Calculated properties

Within LDA, a neutral Mo-on-W antisite in WMoS3Te in P3m1 (24-atom cell) is found to have a calculated widest gap near the Fermi level of 0.386 eV and a calculated gap between filled and empty levels of 0.386 eV.
Within PBE, a neutral carbon-site vacancy (VC) in rhombohedral SnCSi₆ in R3m (32-atom cell, from the pure elements) is found to have a formation energy of -0.93 eV.
Within PBE+D3, a neutral Cl vacancy (site 1 of 3) in Cs5RbCl6 in P-3m1 (36-atom cell) (remark: doubtful: the moment doesn't fit the electron count, so bands are partly filled on this k-mesh) is found to have a net spin moment of the cell of 0.557 μB and a largest spin moment on one atom of 0.070 μB.
Within LDA, silicon-site germanium (GeSi) in ThCr2Si2-type YIr₂Si₂ (1 in 10) is found to have a substitution energy of 0.82 eV.
Within PBE, hexagonal HfTiSbP (112̄0) in P6₃mc (9.3 Å film) is found to have a work function of 4.18 eV.
tetragonal HfZrN₂ in I4₁/amd was studied in PET-OMat-S (machine-learned potential) (remark: without LO-TO splitting), where its highest zone-center phonon equals 487 cm⁻¹.
Within HSE03, a neutral oxygen-site vacancy (VO) in calcite-type GaBO₃ (40-atom cell) is found to have a calculated widest gap near the Fermi level of 4.195 eV and a calculated gap between filled and empty levels of 4.195 eV.
The (110) surface of CuAl7 in Pmmm (4.6 Å film) was studied in PBEsol, where its work function equals 4.28 eV.